DFT results

LiLaS₂ (R-3m, #166) was studied in DFT-PBEsol, where its θD from elastic constants equals 285.4 K.
MgB₂GeO₆ (R-3, #148) was studied in DFT-r2SCAN, where its θD from elastic constants equals 831.3 K.
Within DFT-PBEsol, HgMg3S3Se (R3m) is found to have a θD from elastic constants of 240.2 K.
Within HSEsol, YPdZn₂Al (Imm2, #44) is found to have a θD from elastic constants of 269.9 K.
Cd3SnS2Se2 (Cmmm) was studied in rev-vdW-DF2, where its θD from elastic constants equals 256.5 K.
Within DFT-HSE06, Ta₄CuPtAl₄ (Amm2, #38) is found to have a θD from elastic constants of 337.8 K.
Mg₂AgAlS₄ (I-42m, #121) was studied in DFT-PBEsol, where its θD from elastic constants equals 306.7 K.
Al₃N₂P (P3m1, #156) was studied in DFT-PBEsol, where its θD from elastic constants equals 669.2 K.